{"compound": "ordered ZnS0.4Se0.2Te0.4", "space_group": "R3m, #160", "system": "uniaxially strained by +0.5% along [1-100]", "method": "Stillinger-Weber (force field)", "elastic strain energy [meV/atom]": 0.226, "σ (uniaxial, tension positive) [GPa]": 0.595}
{"compound": "SnCd4Se5", "space_group": "I-4", "system": "+3% biaxial strain in the (001) plane, other dimensions held", "method": "SG4", "elastic strain energy [meV/atom]": 14.02, "average in-plane stress (tensile positive) [GPa]": 2.552}
{"compound": "paraguanajuatite (dibismuth triselenide)", "system": "uniaxially strained by -3% along [0001]", "method": "r²SCAN+D3(BJ)", "elastic strain energy [meV/atom]": 2.611, "σ (uniaxial, tension positive) [GPa]": -0.987}
{"compound": "BiO2", "space_group": "C2/c", "system": "+2% uniaxial strain along [001]", "method": "PET-MAD-S 1.6 (machine-learned potential)", "elastic strain energy [meV/atom]": 1.811, "σ (uniaxial, tension positive) [GPa]": 1.944}
{"compound": "calcium magnesium antimonide (CaMg2Sb2)", "space_group": "P-3m1, #164", "system": "+3% isotropic strain within the (0001) plane", "method": "PET-OMat-S (machine-learned potential)", "elastic strain energy [meV/atom]": 13.84, "average in-plane stress (tensile positive) [GPa]": 2.434}
{"compound": "ordered TiPtGe0.5Si0.5", "space_group": "P-4m2, #115", "system": "-2.4% isotropic strain within the (001) plane", "method": "SevenNet-l3i5 (machine-learned potential)", "elastic strain energy [meV/atom]": 8.500, "average in-plane stress (tensile positive) [GPa]": -3.194}
{"compound": "zinc-blende beryllium telluride", "system": "uniaxially strained by -1.5% along [110]", "method": "PBEsol+D3(BJ)+SOC", "elastic strain energy [meV/atom]": 1.706, "σ (uniaxial, tension positive) [GPa]": -1.708}
{"compound": "Cu2ZnSiS4", "space_group": "Pc", "system": "+1% uniaxial strain along [100]", "method": "PBEsol", "elastic strain energy [meV/atom]": 0.819, "σ (uniaxial, tension positive) [GPa]": 1.488}